Pd3Sb4 in C2/m, at 7.5 GPa by PBEsol+DMFT → largest persistent d-electron local moment in the paramagnet 0.017 μB, largest equal-time local magnetic moment of any d shell 0.718 μB, quasiparticle mass enhancement 1.011